N12-SX gives WHgZnO4 [Cc] (remark: doubtful: it includes the strain energy of another functional's geometry) an enthalpy of mixing ΔH_mix from the C2/c end members Zn2WO4 and Hg2WO4 of -110.7 meV/atom.